Formula  System  Theory  Remark  Lowest of the three O vibrational frequencies with host atoms fixed [1/cm]  Vibrational wavenumber of O in the frozen host (intermediate of three modes) [1/cm]  Highest of the three O vibrational frequencies with host atoms fixed [1/cm]
one oxygen atom introduced into the amorphous Cu50Ta50 structure  single supercell, lowest-energy position, d(Ta) = 2.02, 2.05, 2.09, 2.11 Å  r2SCAN meta-GGA  a learned potential made the glass  393  428  623